crystal & space group & system & method & calculated band gap [eV] \\
\hline
ordered Sn₀.₅Si₀.₅O₂ & I4₁/amd, no. 141 & (110) facet, slab thickness = 4.6 Å & DFT (PBE) & 1.8 \\
ordered AlP₀.₄As₀.₆ & R3m, no. 160 & (112̄0) facet, slab thickness = 8.0 Å & HSEsol & 1.9 \\
CoNiGeSi₃ & R3m, no. 160 & - & r²SCAN+SOC & 0.0 \\
FeCo₂Pt & Pmmm, no. 47 & - & DFT (r2SCAN) & 0.0 \\